{"formula": "clean TiN(100) surface", "case": "reaction [C4H9S]* + AlH3(NMe3) → H* + [C4H9S]AlH2(NMe3) (AlH3(NMe3) = trihydrido(trimethylamine)aluminium) at a full inhibitor layer of butanethiol (bound by BuSH → C4H9S* + ½ H2; 5.6 per nm²), 1.78 nm² cell, gas at 10 Pa", "xc": "transition-state theory on rev-vdW-DF2//r2SCAN+rVV10", "remark": "not checked against measurements; a higher saddle may lie on the way; from a constrained structure, not a true saddle; other bonds change too; the reference layer relaxed to a lower form; the top is only an upper limit; the top may be a constrained point on the way into the layer; with estimated vibrations", "log₁₀ of the net reaction rate per surface site (s⁻¹) at 150 °C, side reactions ignored": -22.0, "log₁₀ of the net reaction rate per surface site (s⁻¹) at 250 °C, side reactions ignored": -17.8, "log₁₀ of the net reaction rate per surface site (s⁻¹) at 350 °C, side reactions ignored": -14.9}
{"formula": "a-HfO2 slab with 6.7 surface OH per nm²", "case": "reaction O-H* + Hf(NEtMe)4 → O-Hf(NEtMe)3* + HNEtMe (Hf(NEtMe)4 = tetrakis(ethylmethylamido)hafnium) at a full inhibitor layer of aniline (bound by aniline + OH* → C6H6N* + H2O; 4.2 per nm²), less one molecule per cell,, 1.19 nm² cell, gas at 10 Pa", "xc": "transition-state theory on r2SCAN+rVV10", "remark": "not checked against measurements; a surface atom is drawn up, over an unknown barrier; an unconfirmed saddle; crowded by its periodic images; one patch of a glass that a learned potential made; with estimated vibrations", "log₁₀ of the net reaction rate per surface site (s⁻¹) at 150 °C, side reactions ignored": -8.5, "log₁₀ of the net reaction rate per surface site (s⁻¹) at 250 °C, side reactions ignored": -7.7, "log₁₀ of the net reaction rate per surface site (s⁻¹) at 350 °C, side reactions ignored": -7.2}
{"formula": "amorphous SiO2 with 4.1 OH per nm²", "case": "reaction [C6H5O3P]H* + Ru(EtCp)2 → [C6H5O3P]Ru(EtCp)* + EtCpH (Ru(EtCp)2 = bis(ethylcyclopentadienyl)ruthenium) at a full inhibitor layer of phenylphosphonic acid (bound by PhPO3H2 + OH* → PC6H6O3* + H2O; 3.4 per nm²), less one molecule per cell,, 1.45 nm² cell, gas at 10 Pa", "xc": "transition-state theory on rev-vdW-DF2//r2SCAN+rVV10", "remark": "not checked against measurements; an unconfirmed saddle; one patch of a glass that a learned potential made; the separated products may be too high; the slab has a lower form; with estimated vibrations", "log₁₀ of the net reaction rate per surface site (s⁻¹) at 150 °C, side reactions ignored": -25.7, "log₁₀ of the net reaction rate per surface site (s⁻¹) at 250 °C, side reactions ignored": -21.5, "log₁₀ of the net reaction rate per surface site (s⁻¹) at 350 °C, side reactions ignored": -18.5}
{"formula": "bare Cu(111) surface", "case": "reaction Hf(MeCp)2Me2 → Hf(MeCp)2Me* + Me* (Hf(MeCp)2Me2 = dimethylbis(methylcyclopentadienyl)hafnium) at a full inhibitor layer of butanethiol (bound by BuSH → C4H9S* + ½ H2; 6.1 per nm²), less one molecule per cell,, 1.48 nm² cell, gas at 10 Pa", "xc": "transition-state theory on rev-vdW-DF2//r2SCAN+rVV10", "remark": "not checked against measurements; a higher saddle may lie on the way; a product has no bond to the surface, and might desorb; a surface atom is drawn up, over an unknown barrier; from a constrained structure, not a true saddle; its electronic state is in doubt; the inhibitors move aside, over an unknown barrier; the product can fall back, so it assumes a further step that takes 1 s; with estimated vibrations", "log₁₀ of the net reaction rate per surface site (s⁻¹) at 150 °C, side reactions ignored": -35.0, "log₁₀ of the net reaction rate per surface site (s⁻¹) at 250 °C, side reactions ignored": -29.7, "log₁₀ of the net reaction rate per surface site (s⁻¹) at 350 °C, side reactions ignored": -27.1}